| Formula | Space group | Theory | Result |
|---|---|---|---|
| rhombohedral CuInSSe | R3m | DFT-PBE | lowest optical phonon at the zone centre (negative if imaginary) 39.56 cm⁻¹ |
| V2TaMoC4 | C2/m | PET-OMAD-S (machine-learned potential) | lowest optical phonon at the zone centre (negative if imaginary) -90.15 cm⁻¹ |
| Mg4CdS5 | I-4m2 | DFT-PBEsol | lowest optical phonon at the zone centre (negative if imaginary) 52.51 cm⁻¹; mean electronic relative permittivity 4.468; long-wavelength refractive index (mean over directions) 2.114; birefringence (extraordinary less ordinary index) -0.012 |
| rhombohedral PbZnSeTe | R3m | PET-MAD-S 1.6+D3(BJ) (machine-learned potential) | lowest optical phonon at the zone centre (negative if imaginary) 25.71 cm⁻¹ |